Simulation summary

| Formula | Space group | Case | Functional | Cell parameter a [Å] | Cell length b [Å] | Lattice constant c [Å] | Density ρ [g cm⁻³] | Mean nearest-neighbor separation [Å] | Shortest Cd–neighbor distance in the first coordination shell [Å] |
|---|---|---|---|---|---|---|---|---|---|
| monoclinic Ag3 Cd1 Pt6 | Pm, no. 6 | (010) in-plane biaxial strain of +1.5% | r2SCAN | 4.904 | 2.777 | 12.07 | 16.37 | 2.777 | 2.777 |